Simulation summary

gaseous Co(PF3)2⁻, singlet, anion of: bis(trifluorophosphine)cobalt by ωB97X-D3(BJ) (remark: a ground state's spin is unsure) → ZPE correction 0.536 eV